Simulation summary

At the DFT (r2SCAN) level, Ni3B on top of c-BN(001) shows an interfacial energy of 3.77 J m-2.

According to DFT (r2SCAN), Ni3Sb on 3C-SiC(001) has an interfacial energy of 1.01 J m-2.

According to DFT (r2SCAN), Ta5Si3 on top of Si(111), with interfacial S has an interfacial energy of 1.17 J m-2.

At the DFT (r2SCAN) level, ZrRh3 on top of InGaP2(001) shows an interfacial energy of -0.22 J m-2.